Computed values

r2SCAN run on beryllium hafnium nitride (BeHf6N4) in Cmcm, (110) surface plane finished: surface energy = 2.3 J/m²
r2SCAN run on HgAu2GeSeS3 in Cm, (001) surface plane finished: surface energy = 0.0 J/m²
r2SCAN run on MgZnS2 in I-42d, (102) surface finished: surface energy = 0.6 J/m²
r2SCAN run on Fe-Co compound Fe5Co3 in Im-3m, (110) surface plane finished: surface energy = 2.7 J/m²
PBEsol run on alpha-Ga2O3, (10-17) surface plane finished: surface energy = 1.4 J/m²
r²SCAN+rVV10 run on KTe2F9 in P-1, (10-1) surface plane finished: surface energy = 0.3 J/m²
r2SCAN run on Hf2Au in I4/mmm, (105) surface finished: surface energy = 1.9 J/m²
PBEsol run on Ni-Pt compound Ni3Pt4 in R3, (21-31) surface plane finished: surface energy = 2.0 J/m²
r2SCAN run on V-Fe compound V6Fe7 in R-3m, (11-26) surface plane finished: surface energy = 2.5 J/m²
r2SCAN run on FeGe2 in I4/mcm, (101) surface finished: surface energy = 1.0 J/m²
r2SCAN run on BaCa2MgSi2O8 in P-3, (01-12) surface plane finished: surface energy = 1.1 J/m²
r2SCAN run on Pd9Te4 in P21/c, (001) surface finished: surface energy = 0.8 J/m²
r²SCAN+rVV10 run on copper magnesium gallium sulfide (CuMg2GaS4) in I-42m, (211) surface plane finished: surface energy = 0.9 J/m²
r²SCAN+rVV10 run on Au2GeSe2S in Cmc21, (110) surface (remark: perhaps lowered by a distortion) finished: surface energy = 0.3 J/m²
r2SCAN run on tungsten osmium boride (W2OsB2) in Pnnm, (031) surface plane finished: surface energy = 2.7 J/m²
RPBE run on zinc-blende GaBi in F-43m, (331) surface plane finished: surface energy = 0.3 J/m²
r2SCAN run on scandium titanium nitride (Sc2TiN3) in I4/mmm, (001) surface plane finished: surface energy = 1.3 J/m²
r²SCAN+rVV10 run on La16TiPd15Sb32 in I-42m, (101) surface finished: surface energy = 1.0 J/m²
r2SCAN run on Hf-Zn-Al compound HfZn2Al in P4/mmm, (101) surface plane finished: surface energy = 2.0 J/m²
r2SCAN run on full-Heusler Co2TiSn, (331) surface plane finished: surface energy = 2.2 J/m²
r2SCAN run on Ti-Ta-Mo compound TiTaMo in C2/m, (31-1) surface plane finished: surface energy = 2.7 J/m²
r2SCAN run on lutetium bismuth ruthenium oxide (Lu7Bi8RuO32) in P1, (10-1) surface plane finished: surface energy = 0.7 J/m²
r2SCAN run on zirconium nickel arsenide (ZrNiAs) in Pnma, (112) surface plane, non-spin-polarized finished: surface energy = 1.6 J/m²
r²SCAN+U+rVV10 run on K3V3O8 in P-3m1, (01-11) surface (remark: perhaps lowered by a distortion) finished: surface energy = 0.7 J/m²